Simulation summary

compound	symmetry	case	method	remark	result
YbPd5Al2	I4/mmm	-	PBEsol	-	lowest q = 0 optical phonon frequency ν_opt (minus sign if imaginary) 89.34 cm^-1
rock-salt BeO	-	-	rMGGAC	-	orientationally averaged effective hole mass (harmonic average) 0.974 m_0
Pd₂AuMg	No. 131	-	EAM (force field)	-	cell volume per atom 17.0 Å3/atom
CuBiO2	P21/m	-	GW (G0W0 from PBE)	-	calculated direct band gap 1.544 eV
Ag₃AuSb₄Te₄	No. 1	Cm order	r2SCAN	-	near-Fermi-level density of states (DOS, window half-width ≈ 0.4 eV) 0.275 states/eV per atom
MgMn₃SeTe₃	No. 38	-	MACE-MPA-0 (machine-learned potential)	not the ground state	cell volume per atom 31.6 Å3/atom
CrFCl₂	No. 71	-	rev-vdW-DF2	-	lattice constant a 3.386 Å; cell length b 3.850 Å; c-axis length 11.49 Å; density ρ 3.147 g/cc; average nearest-neighbor distance ⟨dNN⟩ 2.132 Å
Pb₃SnS₄	No. 31	-	WC	-	calculated electronic band gap 0.40 eV
Mg₃Al₂SiO₈	No. 8	+1% biaxial strain in the (010) plane	PBEsol	-	strain energy 1.502 meV atom⁻¹; mean in-plane stress σ∥ (positive = tensile) 2.680 GPa
VRu2Zn	Fm-3m	-	HSEsol	-	C44 139.1 GPa; Poisson's ratio (Voigt–Reuss–Hill average) 0.326; polycrystalline longitudinal sound velocity 6.388 km s⁻¹; polycrystalline shear wave velocity 3.244 km s⁻¹; Debye temperature (elastic) 462.5 K
VMo2C2	R-3m	-	AM05	-	near-Fermi-level density of states (DOS, window half-width ≈ 0.2 eV) 0.551 states/eV per atom
Hf4ZrRh	P4/mmm	-1% uniaxial strain along [001]	PBEsol+DMFT	-	largest screened d-shell local moment in the paramagnetic phase 0.065 Bohr magnetons; largest instantaneous d-electron local moment 1.224 Bohr magnetons; quasiparticle mass enhancement 1.010